First-principles data

The point defect B_{Si} in ordered Sn0.5Si0.5O2 (Cmmm) (substitution level 1/4) was studied in DFT (PBEsol), where its a equals 6.219 angstrom, its cell length b equals 6.444 angstrom, its lattice parameter c equals 3.070 angstrom, its mean distance between the dopant and its 6 nearest neighbours equals 1.933 angstrom and its relative change in mean atomic volume equals 3.041 %.
Within DFT (PBE), Sb substituting for Hg (site 2 of 3) in HgS (P63mc) (1 in 18) is found to have an a of 4.277 angstrom, a lattice parameter c of 20.76 angstrom, a mean distance between the dopant and its 4 nearest neighbours of 2.678 angstrom and a relative change in mean atomic volume of 1.869 %.
Within r2SCAN meta-GGA, Ag substituting for Pt in IrPt (R-3m) (1 in 16) is found to have an a of 2.764 angstrom, a lattice parameter c of 13.45 angstrom, a mean distance between the dopant and its 12 nearest neighbours of 2.776 angstrom and a relative change in mean atomic volume of 0.261 %.
Within DFT (PBE), the point defect Ti_{Nb} in AlNbO4 (Cmmm) (biaxial ε_∥ = +2% on (001) ≡ {001}_tet, doping level 1/4) is found to have an a of 6.561 angstrom, a cell length b of 6.717 angstrom, a lattice parameter c of 2.942 angstrom, a mean distance between the dopant and its 6 nearest neighbours of 1.988 angstrom and a relative change in mean atomic volume of -0.833 %.
ordered GaP0.5As0.5 (Pm) was studied in DFT-LDA, where its a equals 6.743 angstrom, its cell length b equals 3.892 angstrom and its lattice parameter c equals 9.519 angstrom.
Within DFT (PBEsol), the point defect Pb_{Ga} in ordered In0.5Ga0.5As (P3m1) (substitution level 1/9) is found to have an a of 4.186 angstrom, a lattice parameter c of 6.860 angstrom, a mean distance between the dopant and its 4 nearest neighbours of 2.767 angstrom and a relative change in mean atomic volume of 2.300 %.
Within DFT (PBE), LiYAlSi2 (Imm2) is found to have an a of 4.031 angstrom, a cell length b of 5.559 angstrom, a lattice parameter c of 8.557 angstrom, a volumetric mass density of 3.100 g/cm3, an average nearest-neighbour interatomic distance of 2.650 angstrom and a shortest nearest-neighbor distance of 2.396 angstrom.
Sn substituting for V in α-V2O5 (Pmmn) (25% Sn) was studied in PBE+D3(BJ), where its a equals 3.647 angstrom, its cell length b equals 12.33 angstrom, its lattice parameter c equals 4.077 angstrom, its mean distance between the dopant and its 5 nearest neighbours equals 2.010 angstrom and its relative change in mean atomic volume equals 1.233 %.